Simulation summary

Compound; Space group; Case; Method; Remark; Result
Ba2CrO4; I4/mmm; -; SevenNet-l3i5 (machine-learned potential); -; lowest optical phonon at the zone centre (negative if imaginary) -119.1 cm⁻¹
CdCu2SiS2Se2; Fmm2, #42; -; SevenNet-l3i5 (machine-learned potential); -; formation energy -0.45 eV/atom
Mo2NbTa4; Cmmm, #65; -; RPA@r2SCAN; -; formation energy 0.05 eV/atom
Mg2Ag2Sr3P4; P-3m1, #164; -; PET-OMAD-S (machine-learned potential); -; formation energy -0.87 eV/atom
In2SnPd; Cmmm, #65; -; optB88-vdW; -; formation energy -0.13 eV/atom
SnTiZrS6; P3m1, #156; -; PET-OMAD-S+D3(BJ) (machine-learned potential); without LO-TO splitting; highest zone-center phonon 372 cm-1
ZnCa2Te3; P-3m1, #164; -; DD-r2SCANH; -; calculated smallest direct gap 2.346 eV
TaLi3Se2Te2; Cmm2, #35; -; HISS; without LO-TO splitting; highest zone-center phonon 382 cm-1
GaB3As3Sb; P3m1, #156; -; PET-OMAD-S (machine-learned potential); -; volume 16.7 Å³/atom
NiPtCo2; I4/mmm, #139; -3% (100) biaxial strain, out-of-plane dimension fixed; r2SCAN; -; "mean distance to the nearest neighbour 2.502 Å; shortest distance from Ni to its first shell of neighbours 2.502 Å; longest distance from Ni to its first shell of neighbours 2.556 Å"
V2CN; P3m1, #156; -; PBEsol; -; formation energy -0.85 eV/atom
SnGe5Pb2; R3m; -; PET-MAD-S 1.6 (machine-learned potential); -; "shear modulus (Hill average) 12.57 GPa; Young's modulus (Hill average) 34.29 GPa; elastic constant C11 56.76 GPa; elastic constant C12 31.15 GPa; elastic constant C13 37.77 GPa; elastic constant C33 50.27 GPa"
PtLaCa; Cmcm, #63; -; r2SCAN; -; "density 6.587 g/cm³; mean distance to the nearest neighbour 3.002 Å; lattice constant a 4.001 Å; lattice constant b 21.50 Å; lattice constant c 4.384 Å; mean distance from the Pt site to its 9 nearest neighbours 3.082 Å"
Te4As3PSe2; Cm, #8; -; HSE06+D3(BJ); -; calculated band gap 0.73 eV
Pd3Mo; I4/mmm, #139; -; RPA@PBEsol; doubtful: it includes the strain energy of another functional's geometry; formation energy -0.10 eV/atom
Ga3AgSr; I4mm, #107; -; MACE-MPA-0 (machine-learned potential); -; formation energy -0.40 eV/atom